CrPtPd$_6$ (P4/mmm), neutral $\mathrm{V_{Pd}}$ defect (site 2 of 2), 32-atom cell, from the pure elements
functional: r2SCAN+rVV10
remark: doubtful: it includes the strain energy of another functional's geometry
energy of formation: 1.51 eV

Mn$_2$RhGa (F$\bar{4}$3m), neutral $\mathrm{V_{Rh}}$ defect, 32-atom cell
functional: GGA-PBEsol
remark: not the ground state; doubtful
average DOS within approximately ±0.4 eV of the Fermi level: 0.691 states/eV per atom
spin polarisation near the Fermi level: 26.23 %
total spin moment m$_s$ of the cell: 18.86 μ_B
largest local magnetic moment (spin contribution): 3.581 μ_B

Pd$_5$HgSe (P4/mmm), $\mathrm{Te_{Se}}$ defect, 1 in 4
functional: HSE
remark: doubtful: it includes the strain energy of another functional's geometry
substitutional energy: -0.40 eV

La$_5$Nb$_2$O$_{12}$ (C2/m)
functional: r²SCAN
average DOS within approximately ±0.4 eV of the Fermi level: 0.108 states/eV per atom

AgZn$_4$ (C2/m), neutral $\mathrm{Zn_{Ag}}$ defect, 30-atom cell, Zn-rich
functional: PET-OMat-S (machine-learned potential)
energy of formation: 0.14 eV

HfSn$_2$S$_2$Te$_2$Se$_2$ (Cm)
functional: HSE06+D3(BJ)
calculated energy band gap: 0.00 eV

V$_4$InC$_2$As (P$\bar{6}$m2), $\mathrm{Cr_{V}}$ defect (site 2 of 2), 1 in 16
functional: PBEsol+DMFT
largest paramagnetic-state d-shell local moment at long times: 0.496 μ_B
maximum instantaneous local moment of a d shell: 2.040 μ_B

InGaN2 (Cc), neutral In vacancy (site 1 of 2), 32-atom cell
functional: HLE17
total spin moment m$_s$ of the cell: 2.996 μ_B
largest local magnetic moment (spin contribution): 0.654 μ_B

InGa$_4$Te$_7$ (Pmn2$_1$), neutral $\mathrm{V_{Te}}$ defect (site 3 of 4), 24-atom cell
functional: HSE
remark: doubtful: a hybrid seldom loses a moment, so this one has probably kept a false state from its start
calculated largest energy gap near the Fermi level: 0.578 eV
calculated gap between the highest occupied and lowest unoccupied levels: 0.532 eV
total spin moment m$_s$ of the cell: 0.000 μ_B
largest local magnetic moment (spin contribution): 0.246 μ_B

Al$_2$SSe$_2$ (I4$_1$md), $\mathrm{P_{S}}$ defect, 1 in 6
functional: HSE12
calculated largest energy gap near the Fermi level: 2.017 eV
calculated gap between the highest occupied and lowest unoccupied levels: 2.017 eV
total spin moment m$_s$ of the cell: 1 μ_B
largest local magnetic moment (spin contribution): 0.465 μ_B

Ba6Pt2PdAu (R3), Mn substituting for Pt (site 1 of 2), 1 in 6
functional: r²SCAN
substitutional energy: 3.03 eV

(010) ordered In$_{0.25}$Al$_{0.75}$As$_{0.75}$Sb$_{0.25}$ surface (Cm), 6.3 Å film
functional: HISS
calculated energy band gap: 1.10 eV